Calculated properties

Within PBEsol, a (100) film of ScPd5Ag2 (about 8 Å thick ({110} on the underlying tetragonal axes), with Zn for the outermost Ag) is found to have a work function φ of 4.53 eV.

A (0001) slab of CrCo3 (P63/mmc) (5.9 Å film) was studied in PBEsol (remark: doubtful), where its work function φ equals 5.12 eV.

Within PBEsol, a (010) slab of LaSbP2 (Cm) (7.9 Å film) is found to have a work function φ of 4.51 eV.

A (110) slab of Zr3GeO (Cmcm) (13.4 Å film) was studied in vdW-DF2, where its work function φ equals 3.95 eV.

Within PBEsol, a (001) film of Pd4Au3 (about 10 Å thick ({110} on the underlying cubic axes)) is found to have a work function φ of 4.87 eV.

Within r²SCAN, Ag substituting for Cd (AgCd) in a sheet of cadmium diiodide (1 in 16) is found to have a work function φ of 6.25 eV.

Within r²SCAN, a (11-20) slab of PtAuAg2 (P-6m2) (7.0 Å film) is found to have a work function φ of 4.50 eV.

A (010) slab of Sc3SiSe2 (C2/c) (11.4 Å film) was studied in PBEsol, where its work function φ equals 3.86 eV.

A (010) slab of NbVSb4 (Cm) (3.6 Å film) was studied in HISS (remark: doubtful), where its work function φ equals 4.94 eV.

A (010) slab of Sc6Ir5Pt (Cmmm) (6.6 Å film) was studied in r²SCAN, where its work function φ equals 4.24 eV.

The (110) surface of MgZrRhIn (F-43m) (4.6 Å film) was studied in vdW-DF-C09, where its work function φ equals 3.52 eV.

Within PBEsol, the (001) surface of Ta2Cr (I4/mmm) (14.5 Å film) is found to have a work function φ of 4.22 eV.

A (10-11) slab of CoNi (R-3m) (8.5 Å film) was studied in r2SCAN+rVV10, where its work function φ equals 4.75 eV.

A (10-10) film of HfRhAs (about 11 Å thick (on the ordered crystal's own axes), with Ti for the outermost Hf) was studied in r²SCAN, where its work function φ equals 3.72 eV.

Within PBEsol, a (0001) slab of trichromium dicarbide (R-3c) (4.5 Å film) is found to have a work function φ of 5.62 eV.

The (010) surface of V4Pd (Fmmm) (4.2 Å film) was studied in HSE06, where its work function φ equals 4.70 eV.

A (100) film of HfGeTe (about 10 Å thick, with Pb for the outermost Ge) was studied in vdW-DF3-opt2, where its work function φ equals 4.43 eV.

Within HISS, a sheet of Hf2NbTe6 (C2/m) (2 layers) is found to have a work function φ of 4.86 eV.

A (001) slab of PdNi2Sn4 (C2/m) (15.2 Å film) was studied in SG4, where its work function φ equals 4.21 eV.

Within PBEsol, a (001) slab of Y2InN (Cmcm) (9.6 Å film) is found to have a work function φ of 3.10 eV.

The (100) surface of Ba2Sr6Ca (C2/m) (12.6 Å film) was studied in HSE06, where its work function φ equals 2.45 eV.

A (001) film of ScZnIn2 (about 7 Å thick ({0001} on the underlying hexagonal axes), with Ga for the outermost In) was studied in HISS+SOC, where its work function φ equals 3.82 eV.

A (100) slab of ditantalum silicide (Pnma) (13.4 Å film) was studied in HSE06, where its work function φ equals 3.71 eV.

Within HSE06, a (100) slab of Pd7CuAs2 (I4/mmm) (5.9 Å film) is found to have a work function φ of 4.71 eV.

Within r²SCAN, the (110) surface of V8Al (I4/mmm) (12.6 Å film) is found to have a work function φ of 4.78 eV.

Within optB86b-vdW, a (100) film of SrPd4Si4 (about 8 Å thick (on the ordered crystal's own axes)) is found to have a work function φ of 4.33 eV.

Within BEEF-vdW, the (101) surface of CaCo2Sn2 (I4/mmm) (11.7 Å film) is found to have a work function φ of 4.27 eV.

Within r2SCAN+SOC, a (100) slab of BaAg4Sb2 (P42/mnm) (12.7 Å film) is found to have a work function φ of 4.21 eV.

Within r2SCAN+SOC, a (010) slab of La2YRhPd2Sn3 (Amm2) (6.5 Å film) is found to have a work function φ of 2.59 eV.

Within OFR2, a (111) slab of CuSn2 (Fm-3m) (7.4 Å film) (remark: doubtful) is found to have a work function φ of 4.09 eV.

A (010) slab of Ru5Pt2 (Immm) (5.7 Å film) was studied in HSE06, where its work function φ equals 5.03 eV.

Within HSE03, a (110) slab of La5SnTe4 (I4/m) (14.4 Å film) is found to have a work function φ of 2.66 eV.